Simulation summary

| compound | system | theory | remark | initial-state part of the N 1s shift (relative to N bonded to 2 C and Si in gaseous SiH3(NiPr2), after adding the adsorbate-free surface's work function) [eV] |
|---|---|---|---|---|
| pristine Rh(111) | N atom (in a molecule with no bond to the surface; bonded to 2 C and Si) of intact adsorbed SiH3(NiPr2), coverage = 1.01/nm2 | r²SCAN ΔSCF on r²SCAN+rVV10 geometries | not checked against measurements; at best metastable, as a reacted form is lower | 0.93 |